Computed values

1. Pt3SSe5 (Cm), As_Se (site 5 of 5), 1/15 substitution: r2SCAN+D3(BJ) lattice constant a 11.98 Å, b 3.712 Å, c-axis lattice parameter 8.196 Å, ⟨d_NN⟩ (dopant site, 3-fold coordination) 2.507 Å, ΔV/V (per-atom volumes) -3.102 %
2. MgNi2Sn (Fm-3m): DFT (PBE) lattice constant a 6.179 Å, ρ 7.331 g/cc, avg. NN distance r_NN 2.676 Å, smallest interatomic separation 2.676 Å; vs experiment: a = 6.109 Å (Cu2AlMn type (L21))
3. zinc-blende SiGe (F-43m), As_Ge, 3.7% As substitution: DFT (PBE) lattice constant a 5.617 Å, ⟨d_NN⟩ (dopant site, 4-fold coordination) 2.474 Å, ΔV/V (per-atom volumes) 0.207 %
4. GaAl3O6 (R-3), Pb substituting for Ga, 1 in 4: DFT (PBE) lattice constant a 5.011 Å, c-axis lattice parameter 13.82 Å, ⟨d_NN⟩ (dopant site, 6-fold coordination) 2.266 Å, ΔV/V (per-atom volumes) 4.379 %